First-principles data

PBEsol predicts that tetragonal RbLiS (P4/nmm) has a mean electron effective mass of 0.31 electron masses.

HSE06 predicts that Ca2PtGaO6 (R-3) (at 8 GPa) has a density of states within about 0.2 eV of the Fermi level of 0.269 states/eV per atom.

LDA gives rhombohedral Cd₂Zn₃S₂Te₃ (R3m) (at a pressure of 0.5 GPa) a volume of 25.3 Å³ per atom.

PBEsol predicts that CsAgAsCl6 (C2) (remark: without LO-TO splitting) has a highest zone-center phonon frequency of 286 cm⁻¹.

PBEsol gives Na2Al2S3Se (C2) a shear modulus (Hill average) of 11.15 GPa, a Young's modulus (Hill average) of 30.17 GPa, a Poisson's ratio (Hill average) of 0.353, a longitudinal speed of sound in a polycrystal of 4.450 km/s and a transverse speed of sound in a polycrystal of 2.123 km/s.

HSE06 predicts that monoclinic Li₃SbSeS₃ (Cm) has a density of 2.916 g/cm³, a mean distance to the nearest neighbour of 2.396 Å, a lattice constant a of 8.109 Å, a lattice constant b of 8.087 Å, a lattice constant c of 6.831 Å and a β of the conventional cell of 126.1 °.

PBEsol predicts that Cs2NaRhF6 (Fm-3m) (+3% biaxial strain in the (001) plane) has a calculated smallest direct gap of 1.837 eV.

SCAN gives trigonal B₂NP (P3m1) a mean electron effective mass of 0.41 electron masses.

HSE06 predicts that orthorhombic CaLaAg₄ (Imm2) has a density of states within about 0.2 eV of the Fermi level of 0.524 states/eV per atom.

r²SCAN predicts that Sr2MgAl (P4mm) has a mean Fermi velocity of 4.307 10⁵ m/s.

r²SCAN predicts that monoclinic V₃Ru₂Ir (C2/m) has a lowest optical phonon at the zone centre (negative if imaginary) of -50.57 cm⁻¹.

r²SCAN gives cubic CaAuAgIn (F4̄3m) a volume of 21.3 Å³ per atom.

rVV10 gives GeSn3S7Se (P3m1) an elastic constant C33 of 32.70 GPa, an elastic constant C44 of 9.72 GPa and a Poisson's ratio (Hill average) of 0.276.

PET-OMat-S (machine-learned potential) predicts that monoclinic Y₆InGa₂P₃ (C2/m) has a formation energy of -1.04 eV per atom.

PBEsol gives monoclinic Hg₃SSe₂ (C2/c) a volume of 25.3 Å³ per atom.

BLYP+SOC gives tetragonal PtNi₅ (P4/mmm) a net magnetic moment of 0.54 μB per atom.